Computed values

Compound & Symmetry & Case & Functional & Remark & Result \\
\hline
HZO & Pc & La$_{Zr}$–N$_{O}$ center, polar orthorhombic phase, Hf and Zr in alternate (001) planes, charge +2, at a 3-fold site of O, C1 symmetry, local vibrational mode: the only one & RPBE at r2SCAN's lattice & its lab check passed, but had no case like this & mode frequency (harmonic) 912 1/cm \\
hydroxylated α-cristobalite SiO$_{2}$(101) (single silanols, 4.9 OH/nm²) & - & loss peak (mostly the O-H stretch of hydrogen-bonded OH bonded to Si) in the infrared difference spectrum (after less before, reacting groups only, field normal to the surface, 20 cm-1 line width) of the step O-HfCl3* + HCOOH → O-HfCl2(O2CH)* + HCl (earlier: HfCl4 binds at O-H and loses Cl as HCl), 1.6 nm² cell & r2SCAN+rVV10 & such values missed their lab check in r2SCAN+rVV10; the product may have lower forms & harmonic normal-mode frequency 3635 1/cm \\
bare ruthenium (0001) substrate & - & band of the rock of CH3 bonded to C (the 3rd highest in wavenumber of 4 such; 2 modes per cell) at the reacting site before the step ZnEt* → Zn* + Et* (earlier: ZnEt2 dissociates at its bond to Et), 1.0 nm² cell & rev-vdW-DF2 & such values missed their lab check in r2SCAN+rVV10 & mean harmonic wavenumber weighted by IR intensity 971 1/cm \\
amorphous InGaZnO$_{4}$ with 6.9 OH/nm² & - & band of the Ga-O stretch of OH bonded to Ga (one mode per cell) at the reacting site before the step O-H* + O-SiH2(NHtBu)* → (O)2SiH2* + tBuNH2 (earlier: SiH2(NHtBu)2 binds at O-H and loses NHtBu as tBuNH2), 1.2 nm² cell & r2SCAN+rVV10 & such values missed their lab check in r2SCAN+rVV10; one small patch, and a learned potential made the glass & harmonic normal-mode frequency 619 1/cm \\
zinc-blende GaP & F-43m & N on P's site next to O on P's site, charge +1, Cs symmetry, local vibrational mode: the 2nd highest of 6 & r2SCAN & - & mode frequency (harmonic) 464 1/cm; harmonic mode frequency ω (64-site supercell, Brillouin zone sampled at one point) 468 1/cm; harmonic wavenumber after ¹⁴N → ¹⁵N isotopic substitution at the defect N atom 451 1/cm \\
cubic (zinc-blende) ZnS(110) with H$_{2}$S adsorbed two-thirds molecularly and one-third dissociatively as SH and H, at one molecule per surface Zn site & - & band of the rock of CH3 bonded to Si (mixed with the antisymmetric Si-C stretch of CH3 bonded to Si; the 3rd highest in wavenumber of 3 such; 2 modes per cell) at the reacting site after the step S-H* + SiMe3(NMe2) → S-SiMe3* + HNMe2, 1.2 nm² cell & rev-vdW-DF2 & the product may have lower forms & mean harmonic wavenumber weighted by IR intensity 678 1/cm \\
bare tungsten (110) substrate & - & gain peak (mostly the antisymmetric C-H stretch of CH3 bonded to C; the higher in wavenumber of 2 such) in the infrared difference spectrum (after less before, reacting groups only, field normal to the surface, 20 cm-1 line width) of the step Ru(dmbd)(CO)3 → Ru(dmbd)(CO)2* + CO* (dmbd = 2,3-dimethylbutadiene), 1.1 nm² cell & r2SCAN+rVV10 & such values missed their lab check in r2SCAN+rVV10; the product may have lower forms & harmonic normal-mode frequency 3070 1/cm \\
OH/NH-terminated β-Si$_{3}$N$_{4}$(0001) (6.0 OH nm⁻², 6.0 NH nm⁻²) & - & band of the bend of OH bonded to Si (4 modes per cell) at the reacting site before the step O-H* + Hf(NMe2)4 → O-Hf(NMe2)3* + HNMe2, 1.5 nm² cell & PBEsol & such values missed their lab check in r2SCAN+rVV10 & mean harmonic wavenumber weighted by IR intensity 1033 1/cm \\
Ir(111) + 1/4 ML O (fcc hollows, 2×2) & - & band of the bend of CH bonded to two C and Ru (mixed with the twist of CH2 bonded to two C; C-C stretch of CH bonded to two C and Ru; the 3rd highest in wavenumber of 6 such; 5 modes per cell) at the reacting site after the step Ru(EtCp)2 → C14H17Ru* + H* (Ru(EtCp)2 dissociates at a C-H bond of an ethyl's CH3), 1.0 nm² cell & rev-vdW-DF2 & such values missed their lab check in r2SCAN+rVV10; the product may have lower forms & mean harmonic wavenumber weighted by IR intensity 1214 1/cm \\
Si(100)-2×1 saturated with one OH and one H per dimer (OH groups aligned on one side of the row) & - & band of the bend of SiH bonded to three Si (2 modes per cell) at the reacting site after the step O-H* + O-HfCl3* → (O)2HfCl2* + HCl (earlier: HfCl4 binds at O-H and loses Cl as HCl), 1.2 nm² cell & r2SCAN+rVV10 & the product may have lower forms & mean harmonic wavenumber weighted by IR intensity 616 1/cm; harmonic frequency with H replaced by D 458 1/cm \\
beta-gallium oxide & - & Si$_{Ga}$–Ti$_{Ga}$ center, charge +1, at a 4-fold site of Ga and a 6-fold site of Ga, Cs symmetry, local vibrational mode: the 3rd highest of 4 & PBEsol at r2SCAN's lattice & its lab check passed, but had no case like this & mode frequency (harmonic) 831 1/cm \\
bare molybdenum (110) substrate & - & band of the skeletal bend at B bonded to two F and Mo (the lower in wavenumber of 2 such; one mode per cell) at the reacting site before the step F* + BF2* → BF3 (earlier: BF3 dissociates at its bond to F), 1.1 nm² cell & r2SCAN+rVV10 & such values missed their lab check in r2SCAN+rVV10 & harmonic normal-mode frequency 400 1/cm \\